Pb6B10O21 (space group P-1, No. 2), germanium atom occupying a boron lattice site, 2i, frac. coords. 0.44 0.57 0.8, growth conditions minimizing the defect's E_form
functional: r2SCAN with HSE06 band edges
formation energy with Fermi level in mid gap: 0.96 eV

Zn4TeSe3 (space group R3m), interstitial Te, in the growth that favours it most
functional: r2SCAN+rVV10 with HSE06 band edges
remark: further charges may be stable
formation energy with Fermi level in mid gap: 2.72 eV

AlVO4 (space group I-4), V on Al's site, in the growth that favours it most
functional: r2SCAN with HSE06 band edges
remark: further charges may be stable
formation energy with Fermi level in mid gap: 0.51 eV

Sr6ZrO8 (space group Fm-3m, No. 225), vanadium atom occupying a zirconium lattice site, Δμ at the growth limit of lowest defect ΔHf
functional: r2SCAN with HSE06 band edges
formation energy with Fermi level in mid gap: 0.96 eV